At the HSE06 level, near-interface O_C in SiO2/4H-SiC (polar faces) (d = 4.2 Å into 4H-SiC, interface 1: SiO2/Si-face 4H-SiC(0001)) (remark: one site in one model; this method missed its lab check) shows a transition level above valence band of 4H-SiC (+2/+1) of 1.78 eV and a transition level above valence band of 4H-SiC (+1/0) of 2.26 eV.